Calculated properties

- Ge2Mn2Yb (I4/mmm), (001) plane strained biaxially by +1.6%: r2SCAN+rVV10 (remark: not the ground state; 4f moments left out) net magnetic moment μ 1.54 μ_B/atom
- Co2AgCu (Cm): HSEsol (remark: doubtful: the cells may be in different spin or electronic states, so their differences needn't come from the stated change) net magnetic moment μ 0.99 μ_B/atom
- PuSe2 (P4/nmm), +1.5% biaxial strain in the (001) plane: TASK net magnetic moment μ 1.65 μ_B/atom
- CoNi5 (C2/m), (001) plane strained biaxially by +2%: r2SCAN-L net magnetic moment μ 0.83 μ_B/atom
- Fe6TaZn (P4/mmm): LAK net magnetic moment μ 1.61 μ_B/atom
- ordered Hf0.5Ti0.5Zr2Ga2 (P4/m): DFT-PBEsol net magnetic moment μ 0.11 μ_B/atom
- Y2CoCuO6 (R-3): BEEF-vdW net magnetic moment μ 0.20 μ_B/atom
- C2CuF6O6S2 (P-1), under uniaxial strain of -1.5% in the [010] direction: HSE06+D3(BJ) net magnetic moment μ 0.06 μ_B/atom
- Eu2N2O2Si (P-3m1), in the Eu2CN2O2 lattice: DFT-HSE06 net magnetic moment μ 1.71 μ_B/atom
- Co2Fe4NiPd (P4mm), uniaxially strained by +2% along [110], zero transverse strain: DFT-PBEsol net magnetic moment μ 1.93 μ_B/atom
- Co5Ge (P-3m1), at 10 GPa: DFT-PBEsol net magnetic moment μ 1.09 μ_B/atom
- Ti3Te4 (R-3m), on the lattice of Sn3Te4: DFT-HSE06 net magnetic moment μ 0.57 μ_B/atom
- Rb2CuNiCl6 (P-3m1), +2% biaxial strain in the (0001) plane, other dimensions held: DFT-HSE06 net magnetic moment μ 0.30 μ_B/atom
- MnMoO6Sc2 (R3): DFT-r2SCAN net magnetic moment μ 0.70 μ_B/atom
- Co2Ge2PdPt (Amm2), at 1.5 GPa: DFT-PBEsol net magnetic moment μ 0.00 μ_B/atom
- Co6Ga4MnOs (I4/mmm): BEEF-vdW net magnetic moment μ 0.15 μ_B/atom
- Ge2MnNiSr (I-4m2): GAM net magnetic moment μ 0.71 μ_B/atom
- Ag6AlTi (Pmm2): DFT (LDA) net magnetic moment μ 0.00 μ_B/atom
- MnO4Pt (C2/m): r2SCAN+rVV10 net magnetic moment μ 0.50 μ_B/atom
- FePdS2 (P-6m2), at 8 GPa: HISS (remark: doubtful) net magnetic moment μ 0.75 μ_B/atom
- CuSnF6 (P-31c): mBEEF net magnetic moment μ 0.12 μ_B/atom
- Pb2V3O8 (C2/m), on the lattice of Pb2Ti3O8: DFT-HSE06 net magnetic moment μ 0.23 μ_B/atom
- Co2La2Mg (Cmmm), under uniaxial strain of -2.4% in the [001] direction: DFT-PBEsol net magnetic moment μ 0.23 μ_B/atom
- Cl6CrCuRb2 (P-3m1), 120° spiral magnetic order: DFT-HSE06 net magnetic moment μ 0.00 μ_B/atom